Calculated properties

According to hybrid DFT (HSE06), a F–C defect pair ($\mathrm{F_{i}}$–$\mathrm{C_{O}}$) in m-ZrO$_{2}$ (remark: C_O–F_i(0) can rearrange into a lower defect; the host may rearrange around C_O–F_i(0); C_O–F_i can rearrange into a lower defect) has a net spin moment at charge 0 of 1 μB.